Computed values

According to DFT (PBEsol), Cu2HgGeS2Te2 (C2, no. 5) has an average volume per atom of 23 A^3/atom. According to PET-OMAD-S (machine-learned potential), BiGaO3 (Pcca, no. 54) ((010) biaxial strain, ε = +1.5%) has an average volume per atom of 14 A^3/atom. According to DFT (r2SCAN), LaAuSn (P63mc, no. 186) ((0001) biaxial strain, ε = -1%) has a lowest zone-center optical phonon frequency (negative if imaginary) of 51.05 1/cm. At the PET-OMat-S (machine-learned potential) level, GaAl5N5Sb (P3m1) shows an E_f of -1.0 eV/atom. According to DFT (r2SCAN), NbAl3 (P63/mmc, no. 194) has a crystallographic density Dx of 4.560 g/cm³, a ⟨dNN⟩ of 2.762 Å, a cell length a of 5.587 Å, a c of 4.685 Å and an average distance from the Nb site to its 12 nearest neighbors of 2.826 Å. In the lab, NbAl3 (I4/mmm) shows a density of 4.5 g/cm³. According to LDA (VWN), ZnSiPSb (Cc, no. 9) has a theoretical minimum direct band gap of 0.803 eV. According to r²SCAN+SOC, InGa5Sb4As2 (P1, no. 1) has a theoretical VBM–CBM gap of 0.0 eV. According to DFT (PBEsol), Sc3CoNiPt (I4/mmm, no. 139) has an average volume per atom of 16 A^3/atom. At the HSE06+BSE level, Ba2H3Br (P-3m1) shows a refractive index at λ = 589 nm from the Bethe–Salpeter equation of 2.264. At the DFT (PBEsol) level, SrOs2O6 (P-31m) (+1% biaxial strain in the (0001) plane) shows an energy difference ΔE with respect to the unstrained lattice of 2.393 meV atom⁻¹ and a mean in-plane normal stress in the tension-positive convention of 2.785 GPa. At the DFT (r2SCAN) level, In3Se2S2 (C2/m) shows a cell length a of 12.91 Å, a cell length b of 3.886 Å, a c of 6.770 Å, a crystallographic density Dx of 5.596 g/cm³, a ⟨dNN⟩ of 2.686 Å and a ∠(a, c) of the conventional cell of 98.24 °. At the DFT (LDA) level, Co2WAl (P4/mmm, no. 123) shows a lowest zone-center optical phonon frequency (negative if imaginary) of 158.7 1/cm.